{"formula": "K2NbCl6", "sg": "P-3m1", "case": "(0001) surface, 11.3 Å film", "xc": "r²SCAN+SOC", "E_vac − EF [eV]": 4.09}
{"formula": "Ag2HgGeSe3Te(010) surface", "sg": "Cm", "case": "12.6 Å film", "xc": "r2SCAN", "E_vac − E_CBM [eV]": 4.96}
{"formula": "Ti3Ru", "sg": "P4/mmm", "xc": "rVV10", "density of states within about 0.2 eV of the Fermi energy [states/eV per atom]": 1.285, "mean carrier speed at the Fermi energy [10⁵ m/s]": 2.752}
{"formula": "SrV3O7", "sg": "Pmmn", "case": "Cl_O center (2-fold site), 7.14% Cl", "xc": "HSE06", "remark": "doubtful: two programs disagree under PBEsol", "calculated maximum gap around the Fermi energy [eV]": 3.096, "cell spin magnetic moment [Bohr magnetons]": 7, "maximum site-projected spin moment [Bohr magnetons]": 1.587}
{"formula": "TaNb2MoC2", "sg": "P3m1", "case": "Sn substituting for Ta, 1 in 4", "xc": "PBEsol", "substitution energy E_sub [eV]": 2.88}
{"formula": "hexagonal close-packed tin(11-20) surface", "case": "8.4 Å film", "xc": "r2SCAN", "γ_surf [J/m^2]": 0.31, "expt.": "Sn (phase not stated): mean surface energy = 0.685 J/m² (at high temperature, zero creep)"}
{"formula": "AuCuF6", "sg": "P21/c", "xc": "PET-MAD-S 1.6 (machine-learned potential)", "formation energy from the elements [eV/atom]": -1.34}
{"formula": "Y2CuO4", "sg": "Cmce", "case": "Zr_Y center, 1 in 8", "xc": "vdW-DF3-opt1", "density of states within about 0.4 eV of the Fermi energy [states/eV per atom]": 0.128}
{"formula": "Mo4S4Se3Te", "sg": "Cm", "case": "neutral Te interstitial, 24-atom cell, from the pure elements", "xc": "r²SCAN+rVV10", "remark": "doubtful: it includes the strain energy of another functional's geometry", "ΔEf [eV]": 3.00}
{"formula": "SiGe", "sg": "P63mc", "case": "neutral Va_Si center (site 2 of 3), 36-atom cell, Ge-rich", "xc": "PBEsol", "remark": "doubtful", "ΔEf [eV]": 3.07}
{"formula": "Pt3Pd3Ge2Si", "sg": "P-6", "case": "Ga_Si center, 16.7% Ga", "xc": "r2SCAN", "density of states within about 0.4 eV of the Fermi energy [states/eV per atom]": 0.219}
{"formula": "HgSnSe(11-20) surface", "sg": "P3m1", "case": "6.2 Å film", "xc": "LDA", "calculated smallest direct gap [eV]": 1.290}
{"formula": "Y2ScCu3(101) surface", "sg": "P4/mmm", "case": "9.6 Å film", "xc": "PBEsol", "E_vac − EF [eV]": 3.53}
{"formula": "Fe2Al3Si", "sg": "Fd-3m", "xc": "PBEsol+SOC", "density of states within about 0.4 eV of the Fermi energy [states/eV per atom]": 0.592}
{"formula": "MgCd3Zn2S6(10-10) surface", "sg": "P31m", "case": "12.0 Å film", "xc": "r2SCAN", "γ_surf [J/m^2]": 0.40}
{"formula": "Pd6Sn2Si(10-10) surface", "sg": "P-62m", "case": "12.0 Å film", "xc": "HSE06", "E_vac − EF [eV]": 4.55}
{"formula": "Li3IrO4", "sg": "P-1", "case": "K_Li center (site 1 of 2), 1 in 18", "xc": "r2SCAN", "unit-cell edge length a [Å]": 3.113, "lattice parameter b [Å]": 5.221, "lattice parameter c [Å]": 5.054, "average distance from the impurity site to the 6 nearest atoms [Å]": 2.414, "relative variation of the volume per atom [%]": 7.805}
{"formula": "NaLiN6", "sg": "P2/m", "xc": "r²SCAN+D3(BJ)", "remark": "doubtful: it includes the strain energy of another functional's geometry", "ΔE_mix vs. C2/m LiN3 and C2/m NaN3 [meV atom⁻¹]": 12.37}
{"formula": "AuBS2", "sg": "P21", "xc": "r2SCAN", "average distance between Au and its 5 nearest neighbours [Å]": 2.465}
{"formula": "Ca2In2Bi3(100) surface", "sg": "C2/m", "case": "8.1 Å film", "xc": "PBEsol", "γ_surf [J/m^2]": 0.52}
{"formula": "Ge7SSe2Te4", "sg": "Cm", "case": "Bi substituting for Te (site 2 of 4), 1 in 12", "xc": "r2SCAN", "substitution energy E_sub [eV]": 1.04}
{"formula": "MnPtSe4", "sg": "C2/m", "case": "free-standing 2D crystal, 1 layer", "xc": "PBEsol+SOC", "remark": "not the ground state", "total magnetic moment per atom [μB/atom]": 0.50}
{"formula": "2H ε-gallium selenide", "case": "In_Se center (site 2 of 2), 1 in 16", "xc": "r²SCAN+D3(BJ)", "remark": "doubtful", "substitution energy E_sub [eV]": 3.36}
{"formula": "Cd2HgTe3(010) surface", "sg": "Imm2", "case": "20.7 Å film", "xc": "LDA", "remark": "doubtful: it includes the strain energy of another functional's geometry", "γ_surf [J/m^2]": 0.33}
{"formula": "protactinium diphosphide (PaP2)", "sg": "P4/nmm", "case": "neutral Va_Pa center, 24-atom cell", "xc": "r2SCAN", "average outward movement of the atoms coordinating the defect site [Å]": -0.100, "largest displacement of a host atom [Å]": 0.300}
{"formula": "Hf2TiSe4Te2", "sg": "C2/m", "case": "free-standing 2D crystal, 2 layers", "xc": "HSE06+D3(BJ)", "calculated bandgap [eV]": 0.00}
{"formula": "LaPd2GaGe", "sg": "P4/nmm", "xc": "PBEsol+DMFT", "maximum dynamically screened moment of a d shell in the paramagnetic state [Bohr magnetons]": 0.021, "maximum equal-time d-shell moment [Bohr magnetons]": 0.763, "quasi-particle mass in units of the bare band mass": 1.010}
{"formula": "Pt8In(100) surface", "sg": "I4/mmm", "case": "4.2 Å film", "xc": "HSE06", "calculated bandgap [eV]": 0.00}
{"formula": "YZr3(10-10) surface", "sg": "P63/mmc", "case": "11.4 Å film", "xc": "r2SCAN", "average nearest-neighbour interatomic distance [Å]": 3.155, "film thickness t from the outermost nuclear positions [Å]": 9.808, "shortest interatomic distance [Å]": 3.100}
{"formula": "Sc2NiAg(110) surface", "sg": "P4/mmm", "case": "4.5 Å film", "xc": "LDA", "remark": "doubtful: it includes the strain energy of another functional's geometry", "γ_surf [J/m^2]": 1.33}
{"formula": "Y3FeAl3Sn2(10-10) surface", "sg": "P-62m", "case": "6.2 Å film", "xc": "r2SCAN", "average nearest-neighbour interatomic distance [Å]": 2.741, "film thickness t from the outermost nuclear positions [Å]": 4.668, "shortest interatomic distance [Å]": 2.554}
{"formula": "HfTiTe4", "sg": "P2/m", "case": "free-standing 2D crystal, 3 layers", "xc": "TASK", "density of states within about 0.2 eV of the Fermi energy [states/eV per atom]": 0.229}